Calculated properties

Formula	Case	Method	Remark	Result	observed
interstitial H at the SiO2/Si(110) interface, abrupt model	1.59×10¹⁴ per cm²	r²SCAN	another sort of site lies lower; a nearly equal site gives another shift; energies inside the oxide are probably several eV too high; an idealized interface; this method failed its lab check	E(interstitial in Si interior) − E(main interface site) 0.22 eV; interfacial interstitial energy relative to the main interface site 0.00 eV; ΔE(X_O, interface) vs. main interface site -1.22 eV; dopant energy on the O sublattice deep inside SiO2, relative to the primary interface site 0.81 eV; energy of the interstitial configuration in the interior of the SiO2 layer, measured from the primary interface site 0.87 eV	-
Sr4P2O (110) [I4/mmm] contacted by Cu3Al (001) [Pmmn]	-	r2SCAN+rVV10 with HSE06 band edges	this method failed a lab check: a barrier's change between two metals on one substrate	n-SBH 0.79 eV; p-SBH 1.11 eV	-
In (101) on a wurtzite-structured ZnO (11−20) substrate	-	r2SCAN+rVV10 with HSE06 band edges	-	n-SBH -0.04 eV	In on ZnO: Schottky barrier for electrons = 0.3 eV (300 K, n-type)
Pm-3m NbIr3(100) on Cm B4C(010)	-	r2SCAN+rVV10	this method failed a lab check: work of separation	work of separation W_sep 4.51 J/m2	-
In0.9375Al0.0625As0.125P0.5Sb0.375/GaSb on GaSb(001)	-	HSE06 with spin–orbit coupling	-	conduction band offset (GaSb relative to In0.9375Al0.0625As0.125P0.5Sb0.375) 0.421 eV; valence band offset (In0.9375Al0.0625As0.125P0.5Sb0.375 relative to GaSb) -0.440 eV; calculated band gap E_g of In0.9375Al0.0625As0.125P0.5Sb0.375 0.608 eV; calculated band gap E_g of GaSb 0.589 eV	-
Ba3Nb2O8 (0001) [R-3m]/ZrO2 (111) [Fm-3m] interface	-	r2SCAN+rVV10	-	work of separation W_sep 0.65 J/m2; closest atomic contact across the interface 2.17 angstrom; interface dipole -3.21 eV	-
CaMoO4 (101) [I41/a]/Ba3Nb2O8 (01-12) [R-3m] interface	-	r2SCAN+rVV10	-	work of separation W_sep 1.02 J/m2; closest atomic contact across the interface 2.20 angstrom; interface dipole 0.12 eV	-
InxAl1−xAs (x = 0.875)/In0.5625Al0.375Ga0.0625As0.75P0.25 heterojunction on a (001) InP substrate	-	HSE06 with spin–orbit coupling	-	conduction band offset (In0.5625Al0.375Ga0.0625As0.75P0.25 relative to In0.875Al0.125As) 0.447 eV; valence band offset (In0.875Al0.125As relative to In0.5625Al0.375Ga0.0625As0.75P0.25) 0.307 eV; calculated band gap E_g of In0.875Al0.125As 0.600 eV; calculated band gap E_g of In0.5625Al0.375Ga0.0625As0.75P0.25 1.354 eV	-